MnAg2P2S6 [C2/c] by r2SCAN+rVV10 => ratio of bulk modulus to shear modulus 2.37, speed of longitudinal sound waves 4.14 km/s, shear wave velocity 2.15 km/s, Debye velocity 2.41 km/s, Debye temperature (Θ_D) 262 K, κ_min 0.63 W m⁻¹ K⁻¹
C4H5IN4O2 [P-1] by r2SCAN+rVV10 => ratio of bulk modulus to shear modulus 2.06, speed of longitudinal sound waves 3.18 km/s, shear wave velocity 1.72 km/s, Debye velocity 1.92 km/s, Debye temperature (Θ_D) 254 K, κ_min 0.73 W m⁻¹ K⁻¹
CH3NdO7S [P41] by r2SCAN+rVV10 => ratio of bulk modulus to shear modulus 1.72, speed of longitudinal sound waves 4.72 km/s, shear wave velocity 2.70 km/s, Debye velocity 3.00 km/s, Debye temperature (Θ_D) 408 K, κ_min 1.2 W m⁻¹ K⁻¹
CoSrP [P4/nmm] by r2SCAN+rVV10 (remark: metallic, and in good metals electrons carry most of the heat) => ratio of bulk modulus to shear modulus 1.43, speed of longitudinal sound waves 4.28 km/s, shear wave velocity 2.58 km/s, Debye velocity 2.85 km/s, Debye temperature (Θ_D) 304 K, κ_min 0.68 W m⁻¹ K⁻¹
LaTi(PO4)2 [C2] by r2SCAN+U => ratio of bulk modulus to shear modulus 1.84, speed of longitudinal sound waves 6.10 km/s, shear wave velocity 3.42 km/s, Debye velocity 3.81 km/s, Debye temperature (Θ_D) 484 K, κ_min 1.3 W m⁻¹ K⁻¹
Sn6Mn6Zr [P6/mmm] by DFT (r2SCAN) (remark: metallic, and in good metals electrons carry most of the heat) => ratio of bulk modulus to shear modulus 1.30, speed of longitudinal sound waves 4.29 km/s, shear wave velocity 2.64 km/s, Debye velocity 2.91 km/s, Debye temperature (Θ_D) 326 K, κ_min 0.75 W m⁻¹ K⁻¹
Ir2Ca3Ge4 [C2/m] by DFT (r2SCAN) (remark: metallic, and in good metals electrons carry most of the heat) => ratio of bulk modulus to shear modulus 1.80, speed of longitudinal sound waves 4.35 km/s, shear wave velocity 2.45 km/s, Debye velocity 2.73 km/s, Debye temperature (Θ_D) 296 K, κ_min 0.68 W m⁻¹ K⁻¹
Ir2ScYGe4 [Immm] by DFT (r2SCAN) (remark: metallic, and in good metals electrons carry most of the heat) => ratio of bulk modulus to shear modulus 2.41, speed of longitudinal sound waves 4.83 km/s, shear wave velocity 2.50 km/s, Debye velocity 2.79 km/s, Debye temperature (Θ_D) 316 K, κ_min 0.79 W m⁻¹ K⁻¹
usovite-type V2CuCaBa2F14 by r2SCAN+U => ratio of bulk modulus to shear modulus 1.95, speed of longitudinal sound waves 4.61 km/s, shear wave velocity 2.55 km/s, Debye velocity 2.84 km/s, Debye temperature (Θ_D) 353 K, κ_min 0.94 W m⁻¹ K⁻¹
TaP2Se6 [R3] by r2SCAN+rVV10 (remark: metallic, and in good metals electrons carry most of the heat) => ratio of bulk modulus to shear modulus 1.19, speed of longitudinal sound waves 2.82 km/s, shear wave velocity 1.78 km/s, Debye velocity 1.96 km/s, Debye temperature (Θ_D) 200 K, κ_min 0.42 W m⁻¹ K⁻¹
Sn3Rh6SrAs [P-6m2] by DFT (r2SCAN) (remark: metallic, and in good metals electrons carry most of the heat) => ratio of bulk modulus to shear modulus 2.31, speed of longitudinal sound waves 5.03 km/s, shear wave velocity 2.63 km/s, Debye velocity 2.95 km/s, Debye temperature (Θ_D) 336 K, κ_min 0.84 W m⁻¹ K⁻¹
SrVNiAs2 [I-4m2] by DFT (r2SCAN) (remark: metallic, and in good metals electrons carry most of the heat) => ratio of bulk modulus to shear modulus 2.19, speed of longitudinal sound waves 4.41 km/s, shear wave velocity 2.35 km/s, Debye velocity 2.62 km/s, Debye temperature (Θ_D) 289 K, κ_min 0.69 W m⁻¹ K⁻¹
Na2Sn2S3 [Cm] by r2SCAN+rVV10 => ratio of bulk modulus to shear modulus 1.59, speed of longitudinal sound waves 3.63 km/s, shear wave velocity 2.12 km/s, Debye velocity 2.35 km/s, Debye temperature (Θ_D) 239 K, κ_min 0.51 W m⁻¹ K⁻¹
C8H6CdClN3O3S [P21] by r2SCAN+rVV10 => ratio of bulk modulus to shear modulus 2.99, speed of longitudinal sound waves 4.05 km/s, shear wave velocity 1.95 km/s, Debye velocity 2.19 km/s, Debye temperature (Θ_D) 290 K, κ_min 0.88 W m⁻¹ K⁻¹
AlCu2S3 [Cc] by DFT (r2SCAN) (remark: metallic, and in good metals electrons carry most of the heat) => ratio of bulk modulus to shear modulus 2.88, speed of longitudinal sound waves 5.75 km/s, shear wave velocity 2.80 km/s, Debye velocity 3.15 km/s, Debye temperature (Θ_D) 357 K, κ_min 0.92 W m⁻¹ K⁻¹
Sc4AsTeSe2 [P2/m] by DFT (r2SCAN) (remark: metallic, and in good metals electrons carry most of the heat) => ratio of bulk modulus to shear modulus 1.67, speed of longitudinal sound waves 5.30 km/s, shear wave velocity 3.06 km/s, Debye velocity 3.40 km/s, Debye temperature (Θ_D) 362 K, κ_min 0.82 W m⁻¹ K⁻¹
Fe8VTi3 [R3m] by DFT (r2SCAN) (remark: metallic, and in good metals electrons carry most of the heat) => ratio of bulk modulus to shear modulus 1.72, speed of longitudinal sound waves 6.14 km/s, shear wave velocity 3.51 km/s, Debye velocity 3.90 km/s, Debye temperature (Θ_D) 493 K, κ_min 1.3 W m⁻¹ K⁻¹
InPt6V [P4/mmm] by DFT (r2SCAN) (remark: metallic, and in good metals electrons carry most of the heat) => ratio of bulk modulus to shear modulus 2.76, speed of longitudinal sound waves 4.40 km/s, shear wave velocity 2.17 km/s, Debye velocity 2.44 km/s, Debye temperature (Θ_D) 292 K, κ_min 0.78 W m⁻¹ K⁻¹
Cu2CaGeS4 [I-42m] by DFT (r2SCAN) => ratio of bulk modulus to shear modulus 3.87, speed of longitudinal sound waves 4.80 km/s, shear wave velocity 2.11 km/s, Debye velocity 2.38 km/s, Debye temperature (Θ_D) 259 K, κ_min 0.67 W m⁻¹ K⁻¹
Ca3RhGa3 [C2/m] by DFT (r2SCAN) (remark: metallic, and in good metals electrons carry most of the heat) => ratio of bulk modulus to shear modulus 2.16, speed of longitudinal sound waves 4.33 km/s, shear wave velocity 2.31 km/s, Debye velocity 2.59 km/s, Debye temperature (Θ_D) 269 K, κ_min 0.61 W m⁻¹ K⁻¹
Al6RuGe2 [P-62m] by DFT (r2SCAN) (remark: metallic, and in good metals electrons carry most of the heat) => ratio of bulk modulus to shear modulus 2.11, speed of longitudinal sound waves 5.82 km/s, shear wave velocity 3.14 km/s, Debye velocity 3.50 km/s, Debye temperature (Θ_D) 410 K, κ_min 1.0 W m⁻¹ K⁻¹
C10H7NS [P-1] by r2SCAN+rVV10 => ratio of bulk modulus to shear modulus 2.32, speed of longitudinal sound waves 3.52 km/s, shear wave velocity 1.84 km/s, Debye velocity 2.06 km/s, Debye temperature (Θ_D) 278 K, κ_min 0.82 W m⁻¹ K⁻¹
TiEuO3Cl [C2/m] by DFT (r2SCAN) => ratio of bulk modulus to shear modulus 2.28, speed of longitudinal sound waves 5.40 km/s, shear wave velocity 2.84 km/s, Debye velocity 3.18 km/s, Debye temperature (Θ_D) 380 K, κ_min 1.0 W m⁻¹ K⁻¹
PdAgGa4 [Fddd] by DFT (r2SCAN) (remark: metallic, and in good metals electrons carry most of the heat) => ratio of bulk modulus to shear modulus 3.50, speed of longitudinal sound waves 3.54 km/s, shear wave velocity 1.61 km/s, Debye velocity 1.82 km/s, Debye temperature (Θ_D) 207 K, κ_min 0.55 W m⁻¹ K⁻¹